{"compound": "Al3Zr", "space_group": "Pm-3m", "system": "randomly placed Al atoms on Zr sites, 5.8 per 100 lattice sites, or 23% of the Zr sites", "method": "DFT (PBEsol)", "g(E_F), electronic density of states per atom at the Fermi level [states/(eV atom)]": 0.37}
{"compound": "AlN(10-10) with all Al on-top sites singly occupied by NH2 and all N on-top sites by H", "system": "band of the antisymmetric Al-N stretch of NH bonded to three Al (mixed with the skeletal bend at NH bonded to three Al; one mode per cell) at the reacting site after the step N-H* + Hf(NEtMe)4 → N-Hf(NEtMe)3* + HNEtMe, 0.9 nm² cell", "method": "DFT (PBEsol)", "remark": "not checked against measurements; the product may have lower forms", "IR band intensity per simulation cell (electric field along the surface normal) [km/mol]": 2.5}
{"compound": "perovskite SrTiO3 with 2 Y substituting for Ti and 1 O vacancy per 8 formula units", "system": "lowest arrangement found, stress-free, space group P1, pseudocubic axes a ≤ b ≤ c", "method": "PBEsol on r2SCAN+rVV10 geometries", "remark": "this method missed its lab check", "high-frequency dielectric constant along a": 4.89, "ε_∞ (E ∥ b)": 5.00, "optical-frequency dielectric constant for E ∥ c": 4.75}
{"compound": "the gas-phase reaction AlMe2(NEtMe) → AlMe2(NHMe) + C2H4", "method": "transition-state theory on PBE0-D3(BJ)//ωB97M-V", "remark": "not checked against measurements", "log10 k_uni (s⁻¹) in the high-pressure limit at 200 °C": -18.4, "log10 k_uni (s⁻¹) in the high-pressure limit at 300 °C": -12.8, "log10 k_uni (s⁻¹) in the high-pressure limit at 400 °C": -8.8}
{"compound": "cubic MoAl12 intermetallic", "space_group": "Im-3, No. 204", "method": "rev-vdW-DF2", "formation energy per atom [eV/atom]": -0.1}
{"compound": "gas-phase dissociative ionization e⁻ + SiMe3(tBu) → SiMe3 + tBu⁺ + 2 e⁻", "method": "PBE0-D3(BJ)//ωB97X-D3(BJ)", "remark": "not checked against measurements", "thermochemical threshold at 0 K [eV]": 10.02}
{"compound": "single gas-phase pair of neutral Al and Bi atoms", "system": "lowest electronic state found, spin-unrestricted", "method": "scalar-relativistic r2SCAN", "number of excess majority-spin electrons at a distance of 0.6 Å": 0.00, "number of excess majority-spin electrons at a distance of 0.7 Å": 0.00, "number of excess majority-spin electrons at a distance of 0.8 Å": 0.00, "number of excess majority-spin electrons at a distance of 0.9 Å": 0.00, "number of excess majority-spin electrons at a distance of 1 Å": 0.00, "number of excess majority-spin electrons at a distance of 1.1 Å": 0.00}
{"compound": "S_Si defect in the topmost plane of the Si-terminated (011) surface of IrSi", "system": "axes b < a < c", "method": "rev-vdW-DF2", "remark": "this method missed its lab check on pure metals", "S-for-Si substitutional energy with μ(S) = E(H2S, gas) − E(H2, gas) and μ(Si) = E(solid Si) per atom [eV]": -0.03}
{"compound": "an isolated pair of neutral Sb and Xe atoms", "system": "lowest electronic state found, positive if the Xe end is positive", "method": "scalar-relativistic r2SCAN", "dipole at 3.75 Å internuclear separation [D]": 0.41, "dipole at 4 Å internuclear separation [D]": 0.24}
{"compound": "P21/c ZrO2 with 3.12% of the cations replaced by Mg, charge-balanced by O vacancies at 1.56% site concentration", "system": "clamped to the polar phase's (001) plane at 0% biaxial strain, in its own lowest orientation, one quasi-random Zr31MgO63 cell", "method": "DFT (PBEsol)", "remark": "not checked against measurements", "ΔE relative to the polar Pca2_1 film [meV per formula unit]": -44.7}
{"compound": "an isolated pair of neutral As and Ba atoms", "system": "lowest electronic state found, spin-unrestricted", "method": "scalar-relativistic PBE0", "remark": "unlike r2SCAN's", "number of excess majority-spin electrons at a distance of 0.7 Å": 3}
{"compound": "surface reaction Al(N(CH3)2)F2(ads) → AlF2(ads) + N(CH3)2(ads) on the Al termination of RuAl(100)", "method": "RPBE//rev-vdW-DF2", "remark": "this method puts whole depositions too far uphill", "ΔE_rxn (species adsorbed separately) [eV]": 1.00}
{"compound": "P42/nmc tetragonal Hf0.5Zr0.5O2, La on 6.25% of cation sites, compensating O vacancies on 1.56% of O sites", "system": "clamped to the polar phase's (001) plane at -2% biaxial strain, in its own lowest orientation, one quasi-random Hf15Zr15La2O63 cell", "method": "r2SCAN+rVV10", "effective coordination of O atoms": 3.4, "average first-shell bond length of O [Å]": 2.144}
{"compound": "pristine tungsten (100) surface", "system": "one impact of a neutral 8 eV He atom, incident along the normal, on a line that passes 1.45 Å from W at the top and 1.35 Å from W 1.5 Å below the top, slab at 0 K, depths below the host's highest atom, negative above it", "method": "r2SCAN molecular dynamics", "remark": "one trajectory, not a mean", "PE gain (t = 152.8 fs) [eV]": 1.62}
{"compound": "individual Ag atom on a free-standing 1H-WSe2 membrane with a single-atom W vacancy", "system": "where it lands from below", "method": "r2SCAN+rVV10", "remark": "this method missed its lab check", "out-of-plane position relative to the sheet center plane [Å]": -0.14}
{"compound": "substitutional point defect O_N in an unsupported h-BN monolayer", "method": "r2SCAN+rVV10", "remark": "such values missed their lab check", "donor level (+1/0) above E_v [eV]": 3.36, "absolute (+1/0) transition level (vacuum level = 0) [eV]": -2.68}
{"compound": "aqueous-phase H2O2/NH3 oxidation of the Si–Si bond in a SiH2(SiH3)-SiH3 cluster representing silicon", "system": "3 further explicit waters, etchant at 1 mol/L, its parts already together, multistep oxidation", "method": "B3LYP-D4/C-PCM", "remark": "this method missed its lab check", "G(top) − G(bottom) at 25 °C for the two points that set the ωB97M-V barrier [kJ mol⁻¹]": 89.8}
{"compound": "the gas-phase dissociative ionization e⁻ + BBr3(PMe3) → BBr2(PMe3)⁺ + Br + 2 e⁻", "method": "ωB97M-V//ωB97X-D3(BJ)", "remark": "not checked against measurements", "thermochemical threshold at 0 K [eV]": 9.33}
{"compound": "TiHF3* → TiF3* + H* step on the Al-terminated γ-TiAl(110) slab", "method": "harmonic transition-state theory on RPBE//rev-vdW-DF2", "remark": "may include the slab's own magnetism; the saddle is mainly another motion than the bond's breaking", "base-10 logarithm of the per-site reverse rate constant in s⁻¹ at 300 °C and unit coverages": 9.5}
{"compound": "clean (0001) surface of ruthenium", "system": "tetrakis(dimethylamido)hafnium adsorbed on a full inhibitor layer of 1,3-dimethylimidazol-2-ylidene (bound by IMe → C5H7N2* + ½ H2; 3.8 per nm²), 1.57 nm² cell", "method": "r2SCAN+rVV10", "closest-contact distance r_min from adsorbate H to inhibitor H [Å]": 2.09, "height of the precursor's Hf relative to the undisturbed layer's topmost non-H atom [Å]": 3.7, "Q_Bader(adsorbate) [e]": -0.01}
{"compound": "clean (111) surface of copper", "system": "reaction HfCp(NMe2)3 → C11H22HfN3* + H* (by C-H scission; HfCp(NMe2)3 = (cyclopentadienyl)tris(dimethylamido)hafnium) at a full inhibitor layer of butylamine (bound by BuNH2 → C4H10N* + ½ H2; 6.1 per nm²), less one molecule per cell,, 1.48 nm² cell, gas at 10 Pa", "method": "transition-state theory on optB88-vdW//r2SCAN+rVV10", "remark": "not checked against measurements; a higher saddle may lie on the way; a product has no bond to the surface, and might desorb; a surface atom is drawn up, over an unknown barrier; an unconfirmed saddle; assumes that the H is carried off; with estimated vibrations", "log10 of net reaction events per site per second at 150 °C, disregarding competing reactions": -18.6, "log10 of net reaction events per site per second at 250 °C, disregarding competing reactions": -15.6, "log10 of net reaction events per site per second at 350 °C, disregarding competing reactions": -13.5}
{"compound": "aqueous-phase [VO2(H2O)4]+", "system": "distorted octahedral, singlet", "method": "B3LYP-D4/C-PCM with no outer waters", "V–O_oxo distance [Å]": 1.603, "r_min(V–O_water) [Å]": 2.057, "longest V–O(H2O) bond [Å]": 2.256}
{"compound": "pristine iridium (111) substrate", "system": "Br atom (in Br2Si; bonded to Si, and to Ir of the surface) of reacted SiBr4 (split into Br2Si (on Ir) and 2 × Br (on Ir)), coverage 0.98 per nm²", "method": "RPBE ΔSCF on r2SCAN+rVV10 geometries", "remark": "not checked against measurements; other products may be lower", "ΔBE(Br 3d5/2) vs. Br bonded to Si in SiBr4(g) (adsorbate-free surface work function Φ added) [eV]": -2.05}
{"compound": "InP", "space_group": "F-43m", "system": "coherent twin boundary on (111), a rotation twin, under 2% tensile biaxial strain in the plane", "method": "LDA on r2SCAN geometries", "electron potential-energy step across the fault, towards the cation face [eV]": 0.018}